Computed values

DFT-PBEsol run on AlAs3Ga2 (space group P3m1, trigonal) finished: D_calc = 4.766 g cm⁻³, mean nearest-neighbour distance = 2.450 Å, lattice parameter a = 3.994 Å, lattice parameter c = 19.73 Å, ⟨d⟩ from the As site to its 4 NNs = 2.453 Å
DFT-PBEsol run on BiFe2O6Sc (space group R3, rhombohedral), AFM, alternating (0001) planes finished: D_calc = 6.697 g cm⁻³, mean nearest-neighbour distance = 2.006 Å
DFT-PBEsol run on NiCuAl3 (space group P3m1) finished: D_calc = 4.833 g cm⁻³, mean nearest-neighbour distance = 2.425 Å, lattice parameter a = 4.062 Å, lattice parameter c = 4.885 Å, ⟨d⟩ from the Ni site to its 11 NNs = 2.546 Å
DFT-PBEsol run on double perovskite Ba2CoO6W, biaxial ε∥ = +1.5%, (001) plane finished: D_calc = 7.795 g cm⁻³, mean nearest-neighbour distance = 2.125 Å, smallest first-neighbour distance of barium = 2.835 Å, maximum distance from Ba to its first-shell neighbors = 2.879 Å, lattice strain perpendicular to the (001) planes = -1.686 %
DFT-PBEsol run on GeSi (space group I-4m2, tetragonal) finished: D_calc = 5.032 g cm⁻³, mean nearest-neighbour distance = 2.559 Å, lattice parameter a = 4.933 Å, lattice parameter c = 2.731 Å, ⟨d⟩ from the Si site to its 6 NNs = 2.617 Å
DFT (LDA) run on RuSi (ruthenium monosilicide) (space group F-43m, cubic) finished: D_calc = 6.031 g cm⁻³, mean nearest-neighbour distance = 2.260 Å, lattice parameter a = 5.220 Å, closest interatomic contact involving ruthenium = 2.260 Å; vs expt.: RuSi (cubic): density 8.246 g/cm³
DFT-PBE run on In3Pb2 (space group C2/m) finished: D_calc = 8.647 g cm⁻³, mean nearest-neighbour distance = 3.388 Å, lattice parameter a = 17.88 Å, b lattice parameter = 4.736 Å, lattice parameter c = 3.490 Å, lattice angle β of the conventional cell = 99.53 °
DFT-PBE run on NaTaO3 (sodium tantalate) (space group R-3, rhombohedral) finished: D_calc = 6.263 g cm⁻³, mean nearest-neighbour distance = 2.025 Å, lattice parameter a = 5.387 Å, lattice parameter c = 15.95 Å, ⟨d⟩ from the Na site to its 6 NNs = 2.457 Å; vs expt.: NaTaO3 (perovskite type, Pnma): density 7.119 g/cm³ (X-ray cell volume)
DFT-PBEsol run on BaHfO6SrZr (space group P42/mmc, tetragonal) finished: D_calc = 6.892 g cm⁻³, mean nearest-neighbour distance = 2.236 Å, lattice parameter a = 5.861 Å, lattice parameter c = 8.284 Å
DFT-PBEsol run on ScCoO3 (space group R-3c) finished: D_calc = 5.456 g cm⁻³, mean nearest-neighbour distance = 1.914 Å, lattice parameter a = 5.196 Å, lattice parameter c = 11.86 Å, ⟨d⟩ from the Sc site to its 9 NNs = 2.372 Å
DFT-PBEsol run on AgNbS3 (space group R3), R3 order with 50% unlike pairs finished: D_calc = 5.025 g cm⁻³, mean nearest-neighbour distance = 2.395 Å, lattice parameter a = 6.230 Å, lattice parameter c = 35.04 Å
DFT-PBEsol run on ZrPd3Si3Ge (space group Pm) finished: D_calc = 7.636 g cm⁻³, mean nearest-neighbour distance = 2.500 Å, lattice parameter a = 5.622 Å, b lattice parameter = 3.888 Å, lattice parameter c = 5.769 Å, lattice angle β of the conventional cell = 101.9 °
PBE+D3(BJ) run on WPtS4 (space group P-6m2) finished: D_calc = 7.782 g cm⁻³, mean nearest-neighbour distance = 2.423 Å, lattice parameter a = 3.243 Å, lattice parameter c = 11.88 Å, ⟨d⟩ from the Pt site to its 6 NNs = 2.419 Å
DFT (LDA) run on Fe (iron) (space group Im-3m, cubic), biaxial ε∥ = +0.8%, (001) plane finished: D_calc = 8.839 g cm⁻³, mean nearest-neighbour distance = 2.389 Å, smallest first-neighbour distance of iron = 2.389 Å, maximum distance from Fe to its first-shell neighbors = 2.389 Å, lattice strain perpendicular to the (001) planes = -0.854 %; vs expt.: unstrained Fe (bcc, Im-3m): density 7.874 g/cm³ (293 K)
DFT (r2SCAN) run on rutile VO2 (space group P42/mnm) finished: D_calc = 4.721 g cm⁻³, mean nearest-neighbour distance = 1.910 Å, lattice parameter a = 4.541 Å, lattice parameter c = 2.830 Å, ⟨d⟩ from the V site to its 6 NNs = 1.916 Å; vs expt.: density 4.65 g/cm³ (tetragonal, theoretical density), a = 4.549 Å (tetragonal)
DFT-PBE run on HfLaNO2 (space group Pmma, orthorhombic) finished: D_calc = 8.449 g cm⁻³, mean nearest-neighbour distance = 2.158 Å, lattice parameter a = 5.972 Å, b lattice parameter = 3.989 Å, lattice parameter c = 5.997 Å, ⟨d⟩ from the Hf site to its 6 NNs = 2.094 Å
DFT-PBE run on PdPt3Si4 (space group I4mm, tetragonal) finished: D_calc = 11.34 g cm⁻³, mean nearest-neighbour distance = 2.444 Å, lattice parameter a = 4.856 Å, lattice parameter c = 9.986 Å, ⟨d⟩ from the Pd site to its 6 NNs = 2.537 Å
DFT (r2SCAN) run on C3GeSi2 (space group P63mc, hexagonal) finished: D_calc = 4.205 g cm⁻³, mean nearest-neighbour distance = 1.897 Å, lattice parameter a = 3.127 Å, lattice parameter c = 15.38 Å, ⟨d⟩ from the Ge site to its 4 NNs = 1.950 Å
DFT-PBEsol run on AlGePd2 (space group C222, orthorhombic) finished: D_calc = 8.585 g cm⁻³, mean nearest-neighbour distance = 2.538 Å, lattice parameter a = 2.922 Å, b lattice parameter = 8.380 Å, lattice parameter c = 4.936 Å, ⟨d⟩ from the Al site to its 4 NNs = 2.536 Å
PBE+D3(BJ) run on ReS4Ti (space group P-6m2, hexagonal) finished: D_calc = 5.690 g cm⁻³, mean nearest-neighbour distance = 2.404 Å, lattice parameter a = 3.256 Å, lattice parameter c = 11.52 Å, ⟨d⟩ from the Ti site to its 6 NNs = 2.413 Å
PBE+D3(BJ) run on BiSe2 (bismuth diselenide) (space group Pa-3, cubic) finished: D_calc = 7.125 g cm⁻³, mean nearest-neighbour distance = 2.888 Å, lattice parameter a = 6.993 Å, closest interatomic contact involving bismuth = 2.914 Å
PBE+D3(BJ) run on ReSSe (space group R3m) finished: D_calc = 9.118 g cm⁻³, mean nearest-neighbour distance = 2.438 Å, lattice parameter a = 3.128 Å, lattice parameter c = 19.16 Å, ⟨d⟩ from the Re site to its 6 NNs = 2.474 Å
DFT-PBEsol run on SnPbS2 (space group P4/nmm) finished: D_calc = 6.569 g cm⁻³, mean nearest-neighbour distance = 2.864 Å, lattice parameter a = 4.110 Å, lattice parameter c = 11.67 Å, ⟨d⟩ from the S site to its 6 NNs = 2.910 Å; vs expt.: SnPbS2 (teallite, Pnma): density 6.36 g/cm³ (measured on mineral)
DFT (r2SCAN) run on Nb2O10TaV (space group Cm, monoclinic), pressurized to 10 GPa finished: D_calc = 5.870 g cm⁻³, mean nearest-neighbour distance = 1.841 Å, smallest first-neighbour distance of vanadium = 1.704 Å, maximum distance from V to its first-shell neighbors = 2.020 Å, relative volume change = -12.09 %